{"compound": "a-InGaZnO4", "system": "Zn atom (bonded to 4 O at 1.98 to 2.01 Å), melt-quench model no. 2, without defects", "method": "r²SCAN", "remark": "such values missed their lab check; a learned potential made the glass", "⁶⁷Zn NMR quadrupolar coupling parameter C_Q [MHz]": 16.2, "quadrupole asymmetry parameter η": 0.76}
{"compound": "non-crystalline In–Ga–Zn oxide with [In]:[Ga]:[Zn] = 1:3:6", "system": "Zn atom (bonded to 4 O at 1.91 to 2.13 Å), melt-quench model no. 1, without defects", "method": "r²SCAN", "remark": "such values missed their lab check; a learned potential made the glass", "⁶⁷Zn NMR quadrupolar coupling parameter C_Q [MHz]": 29.6, "quadrupole asymmetry parameter η": 0.20}
{"compound": "non-crystalline In–Ga–Zn oxide with [In]:[Ga]:[Zn] = 1:1:2", "system": "Zn atom (bonded to 4 O; 3.75 Å from the defect) at interstitial H (charge -1; as a hydroxyl; nearest metals Zn at 2.5 Å, Zn at 2.6 Å, Ga at 2.9 Å, In at 3.4 Å and Ga at 3.5 Å)", "method": "LAK on r²SCAN geometries", "remark": "such values missed their lab check; a learned potential made the glass; metals trap two of the electrons, and in HSE06 such forms are almost never as stable as charge +1", "⁶⁷Zn NMR quadrupolar coupling parameter C_Q [MHz]": 15.3}
{"compound": "non-crystalline In–Ga–Zn oxide with [In]:[Ga]:[Zn] = 3:1:2", "system": "Zn atom (bonded to 4 O at 1.93 to 2.14 Å), melt-quench model no. 6, without defects", "method": "r²SCAN with semicore states", "remark": "such values missed their lab check; a learned potential made the glass", "⁶⁷Zn NMR quadrupolar coupling parameter C_Q [MHz]": 31.8}
{"compound": "non-crystalline In–Ga–Zn oxide with [In]:[Ga]:[Zn] = 1:4:1", "system": "Zn atom (bonded to 4 O; to 5 O without the defect; 3.24 Å from the defect) at interstitial H (charge -1; as H on metal; nearest metals Ga at 1.6 Å, Ga at 2.9 Å, Ga at 3.1 Å, In at 3.2 Å and In at 3.2 Å)", "method": "LAK on r²SCAN geometries", "remark": "such values missed their lab check; a learned potential made the glass; usually not the lowest form at this charge; includes a lasting rearrangement of the glass", "⁶⁷Zn NMR quadrupolar coupling parameter C_Q [MHz]": 16.9}
{"compound": "a-GaZnO (Ga:Zn = 1:5)", "system": "Zn atom (bonded to 4 O; 3.64 Å from the defect) at an O vacancy (charge 0; the missing O was bonded to 2 Ga and 1 Zn; nearest metals Ga at 1.4 Å, Ga at 1.6 Å, Zn at 1.7 Å, Zn at 3.3 Å and Zn at 3.4 Å)", "method": "LAK on r²SCAN geometries", "remark": "such values missed their lab check; a learned potential made the glass", "⁶⁷Zn NMR quadrupolar coupling parameter C_Q [MHz]": 22.0}
{"compound": "amorphous In-Ga-Zn oxide (In:Ga:Zn = 1:3:2)", "system": "Zn atom (bonded to 4 O; to 5 O without the defect; 2.04 Å from the defect) at an O vacancy (charge 0; the missing O was bonded to 1 Ga and 3 Zn; nearest metals Zn at 1.4 Å, Ga at 1.6 Å, Zn at 2.0 Å, Zn at 2.0 Å and Ga at 3.1 Å)", "method": "HSE06 on r²SCAN geometries", "remark": "such values missed their lab check; a learned potential made the glass", "⁶⁷Zn NMR quadrupolar coupling parameter C_Q [MHz]": 24.9}
{"compound": "amorphous In-Zn oxide (In:Zn = 1:1)", "system": "Zn atom (with a share of the trapped electrons; neighbours O at 2.01, 2.03 and 2.04 Å; nearest metal Zn at 2.71 Å; 4.76 Å from the defect) at interstitial H (charge -1; as a hydroxyl; nearest metals In at 2.6 Å, In at 2.7 Å, In at 2.7 Å, Zn at 2.9 Å and Zn at 3.1 Å)", "method": "HSE06 on r²SCAN geometries", "remark": "such values missed their lab check; a learned potential made the glass; metals trap two of the electrons, and in HSE06 such forms are almost never as stable as charge +1; includes a lasting rearrangement of the glass", "⁶⁷Zn NMR quadrupolar coupling parameter C_Q [MHz]": -9.9, "quadrupole asymmetry parameter η": 0.59}